DFT results

According to DFT (LDA), Pt3NiGeSi3 [Pm] (+3% uniaxial strain along [001], other dimensions held) has a density of states within about 0.2 eV of the Fermi level of 0.314 states/eV per atom.
At the LAK level, Cd2BiBr [P3m1] shows a density of states within about 0.2 eV of the Fermi level of 0.176 states/eV per atom and a mean Fermi velocity of 4.413 10⁵ m/s.
At the DFT (LDA) level, ZrNbN2 [P-6m2] (-1.5% biaxial strain in the (0001) plane) shows a density of states within about 0.2 eV of the Fermi level of 0.326 states/eV per atom, a mean Fermi velocity of 4.586 10⁵ m/s, an energy relative to the unstrained cell of 10.93 meV/atom and a mean in-plane stress, positive in tension of -10.61 GPa.
At the DFT (LDA) level, BaCaRu2O6 [I-42m] shows a density of states within about 0.2 eV of the Fermi level of 0.801 states/eV per atom.